First-principles data

BLYP predicts that tetragonal VRh2Ga in I4/mmm, No. 139 has a density of states N(E) averaged over approximately EF ± 0.4 eV of 0.854 states/eV per atom, a spin polarisation near the Fermi level of 37.12 % and a maximum site-projected spin moment of 0.454 Bohr magnetons.

r2SCAN+SOC gives a neutral Y vacancy (site 2 of 3) in rhombohedral La3Y5S8 in R-3m, No. 166 (32-atom host supercell) a density of states N(E) averaged over approximately EF ± 0.4 eV of 0.417 states/eV per atom.

N12 predicts that tetragonal LaTiSb2 in P4/nmm, No. 129 has a density of states N(E) averaged over approximately EF ± 0.4 eV of 0.880 states/eV per atom.

HSE12s gives Cr substituting for V in V2Ir9Zn in P4/mmm (1 in 8) a density of states N(E) averaged over approximately EF ± 0.4 eV of 0.525 states/eV per atom.

rev-vdW-DF2 gives a La-for-Ca substitution in tetragonal CaPtSiGe2 in I4mm, No. 107 (doped with 20% lanthanum) a density of states N(E) averaged over approximately EF ± 0.4 eV of 0.325 states/eV per atom.

HSE12 predicts that a Sc-for-Hf substitution in cubic HfNiCuIn in F-43m, No. 216 (1 of 8 replaced) (remark: doubtful: the average over energy may be far from the value at the Fermi level itself, and can even change the other way) has a density of states N(E) averaged over approximately EF ± 0.4 eV of 0.264 states/eV per atom.

GGA-PBEsol gives an In-for-Ge substitution (site 4 of 8) in monoclinic SnGe8C in Cm, No. 8 (1 of 24 replaced) a density of states N(E) averaged over approximately EF ± 0.4 eV of 0.172 states/eV per atom.

r2SCAN+D3(BJ) predicts that As substituting for S (next to 1 Mo and 2 Nb) in Nb2MoVS8 in Pmm2 (6.25% As) has a density of states N(E) averaged over approximately EF ± 0.4 eV of 0.412 states/eV per atom, a spin polarisation near the Fermi level of -16.01 %, a net spin magnetic moment per cell of 3.916 Bohr magnetons and a maximum site-projected spin moment of 1.316 Bohr magnetons.

HSE12s predicts that a Ca-for-Sn substitution in NiAs-type IrSn in P63/mmc, No. 194 (doped with 6.25% calcium) (remark: doubtful: differences from other cells or methods may come from unequal k-meshes, smearings or other settings) has a density of states N(E) averaged over approximately EF ± 0.4 eV of 0.308 states/eV per atom.

HSE06 gives a Mg-for-Ag substitution in orthorhombic TiMo5IrAg in Pmm2, No. 25 (1 of 4 replaced) a density of states N(E) averaged over approximately EF ± 0.4 eV of 0.695 states/eV per atom.

r²SCAN gives a P-for-Se substitution in tetragonal Zr3Zn4Se in I4/mcm, No. 140 (1 of 4 replaced) a density of states N(E) averaged over approximately EF ± 0.4 eV of 0.465 states/eV per atom.

r2SCAN+SOC gives Pb substituting for Sn in Nb6MoSn in Pm-3 (1 in 4) a density of states N(E) averaged over approximately EF ± 0.4 eV of 0.695 states/eV per atom.

OFR2 predicts that orthorhombic Sr2CaIr in Pnma, No. 62 has a density of states N(E) averaged over approximately EF ± 0.4 eV of 0.561 states/eV per atom.

HSE06 predicts that monoclinic Fe2Pt2PdMn3 in C2/m, No. 12 has a density of states N(E) averaged over approximately EF ± 0.4 eV of 0.280 states/eV per atom, a spin polarisation near the Fermi level of -31.32 % and a maximum site-projected spin moment of 4.159 Bohr magnetons.

GGA-PBEsol predicts that neutral antisite Nb on the Ti sublattice in tetragonal TiNbMoGa in P4mm, No. 99 (32-atom host supercell) has a density of states N(E) averaged over approximately EF ± 0.4 eV of 0.529 states/eV per atom.

LDA gives an Ir-for-vanadium substitution (12-fold site) in tetragonal V3B2 in P4/mbm, No. 127 (1 of 18 replaced) a density of states N(E) averaged over approximately EF ± 0.4 eV of 0.442 states/eV per atom.